IrCo₅Al₆ (space group C2/m), nickel substitutional on cobalt (site 1 of 3), 1 of 15 replaced by DFT (r2SCAN) (remark: doubtful) -> spin polarization near E_F 1.78 %, total magnetization of the cell 1.405 μ_B, highest spin moment of any atom 0.717 μ_B
HfCoPdIn (space group F-43m), nickel substitutional on palladium, 1 of 8 replaced by TM (remark: doubtful: the average over energy may be far from the value at the Fermi level itself, and can even change the other way) -> spin polarization near E_F -11.84 %
VRu₂Si (space group P4/mmm), chromium substitutional on vanadium, 1 of 8 replaced by DFT (r2SCAN) -> spin polarization near E_F 70.73 %, highest spin moment of any atom 3.033 μ_B
Ba₂Ag₂NiO₂Se₂ (space group I4/mmm), arsenic substitutional on selenium, 1 of 8 replaced by DFT (r2SCAN) (remark: doubtful) -> spin polarization near E_F -24.27 %
Ru4FeGa5 (space group P4/mmm), (110) surface, 4.2 Å film by DFT (r2SCAN) (remark: doubtful) -> spin polarization near E_F -35.63 %
CoPt, (001) film, about 7 Å thick, with Rh for the outermost Pt by DFT (r2SCAN) -> spin polarization near E_F -66.60 %, highest spin moment of any atom 2.076 μ_B
Ni₅GeS₂ (space group I4/mmm), oxygen substitutional on sulfur, 1 of 8 replaced by DFT (r2SCAN) -> spin polarization near E_F 2.38 %, highest spin moment of any atom 0.469 μ_B
Ta6Cr5Mn (space group Immm), (001) surface, 6.5 Å film by hybrid DFT (HSE06) (remark: doubtful) -> spin polarization near E_F -41.95 %
MnFe₂CoNi₂ (space group P4/mmm), (110) face, 6.9 Å thick by DFT-LDA -> spin polarization near E_F -34.55 %, highest spin moment of any atom 3.976 μ_B
full-Heusler Co₂FeAl, silver substitutional on cobalt, Ag doping level: 12.5% by BEEF-vdW (remark: doubtful) -> spin polarization near E_F -31.72 %
pentavanadium trisilicide (space group P6₃/mcm), niobium substitutional on vanadium (15-fold site), 1 of 20 replaced by r2SCAN+rVV10 (remark: doubtful: the cells may be in different spin or electronic states, so their differences needn't come from the stated change) -> spin polarization near E_F -1.75 %, total magnetization of the cell 0.588 μ_B, highest spin moment of any atom 0.883 μ_B
GdCd₃ (space group P6₃/mmc), (0001) face, 7.4 Å thick by hybrid DFT (HSE06) -> spin polarization near E_F -31.12 %, highest spin moment of any atom 7.309 μ_B
Pd₉NiIn₂ (space group P4/mmm) by DFT-LDA (remark: doubtful) -> spin polarization near E_F -5.61 %, highest spin moment of any atom 0.203 μ_B
HfCoAl₂ (space group P4/mmm), zirconium substitutional on hafnium, 1 of 8 replaced by optB86b-vdW (remark: doubtful) -> spin polarization near E_F -2.85 %, total magnetization of the cell 3.108 μ_B
Ti2Co3Al2 (space group R3m), (11-20) surface, 5.5 Å film by DFT (PBEsol) -> spin polarization near E_F -9.22 %, highest spin moment of any atom 1.025 μ_B
cubic perovskite BaFeO₃ by hybrid DFT (HSE06) (remark: doubtful) -> spin polarization near E_F 98.92 %
Co₃PtCu₅ (space group Fmm2) by DFT (r2SCAN) -> spin polarization near E_F -61.48 %, highest spin moment of any atom 1.991 μ_B, mixing enthalpy with respect to I4/mmm Co₄Cu₅ and I4/mmm Pt₄Cu₅ -23.40 meV atom⁻¹
Nb₂Cu₃Al (space group P6₃/mmc), (10-10) face, 12.8 Å thick by r2SCAN+D3(BJ) (remark: doubtful) -> spin polarization near E_F -35.27 %
Co₅Ga₄Al (space group P4/mmm), (101) face, 11.1 Å thick by DFT (PBEsol) (remark: doubtful) -> spin polarization near E_F -9.33 %
Sc₂Co₆B (space group Fm-3m), neutral cobalt monovacancy, 36 atoms/cell by hybrid DFT (HSE06) (remark: doubtful) -> spin polarization near E_F -38.80 %, total magnetization of the cell 27.48 μ_B
FePd₅, (010)-oriented slab, ~11 Å thick, outermost Pd replaced by Pt by DFT (r2SCAN) -> spin polarization near E_F -40.22 %, highest spin moment of any atom 3.594 μ_B
CePd₂Al₃In₅ (space group Cm) by DFT (PBEsol) -> spin polarization near E_F 52.25 %, highest spin moment of any atom 0.826 μ_B, mixing enthalpy with respect to C2/m CePd₂Al₈ and C2/m CePd₂In₈ 34.99 meV atom⁻¹
FeTaTe₃ (space group P2₁/m), isolated sheet, 1 monolayer by rev-vdW-DF2 (remark: doubtful) -> spin polarization near E_F 13.92 %
TiMn₂Pt₃ (space group Cmmm), (010) face, 5.9 Å thick by DFT (PBEsol) (remark: not the ground state) -> spin polarization near E_F -49.04 %, highest spin moment of any atom 4.197 μ_B
FePt₃ (space group P6₃/mmc) by DFT (PBEsol) (remark: doubtful) -> spin polarization near E_F -24.68 %
NiCu (space group Pnma), (100) face, 10.5 Å thick by DFT (r2SCAN) (remark: doubtful) -> spin polarization near E_F -61.99 %
L12 MnPt₃, cobalt substitutional on manganese, 1 of 8 replaced by DFT (PBEsol) -> spin polarization near E_F 12.03 %, total magnetization of the cell 32.67 μ_B, highest spin moment of any atom 3.790 μ_B
TiCu₅ (space group F-43m), vanadium substitutional on titanium, 1 of 4 replaced by DFT (r2SCAN) -> spin polarization near E_F 3.94 %, highest spin moment of any atom 2.318 μ_B
YFePdSi2 (space group I-4m2), (100) surface, 5.9 Å film by hybrid DFT (HSE06) -> spin polarization near E_F 16.41 %, highest spin moment of any atom 2.953 μ_B
Sc₄AgCu (space group P4/mmm) by DFT (r2SCAN) -> spin polarization near E_F 9.64 %, highest spin moment of any atom 0.483 μ_B
RuCu₃O₆ (space group R-3), rhodium substitutional on ruthenium (site 1 of 2), 1 of 4 replaced by DFT (r2SCAN) (remark: doubtful: the cells may be in different spin or electronic states, so their differences needn't come from the stated change) -> spin polarization near E_F 39.33 %, total magnetization of the cell 5 μ_B, highest spin moment of any atom 1.227 μ_B
BaRhF6 (space group R-3m), O substituting for F, 1 in 18 by DFT-LDA (remark: doubtful: the smearing may have much effect on the result) -> spin polarization near E_F -27.98 %, total magnetization of the cell 1.633 μ_B, highest spin moment of any atom 0.549 μ_B